melt-quenched amorphous Si21.6Al7B4.2P2.1O65.2 by DFT (r2SCAN) (remark: a learned potential made the glass) → static dielectric constant 4.16
amorphous Si31As24Se45 by r2SCAN with HSE06's shift (remark: a learned potential made the glass) → real part of the refractive index at 1550 nm 2.529
melt-quenched amorphous Ca17.1Si13.4Al10.2O59.3 by r2SCAN+rVV10 (remark: a learned potential made the glass) → mass density ρm 2.819 g cm⁻³, elastic modulus 80.9 GPa, mean cation coordination number 4.89, mean bond length 2.049 Å, formation energy E_f -3.25 eV atom⁻¹
melt-quenched amorphous Zr29Hf3.5La2.1O60.2N5.2 by DFT (r2SCAN) (remark: a learned potential made the glass) → static dielectric constant 24.2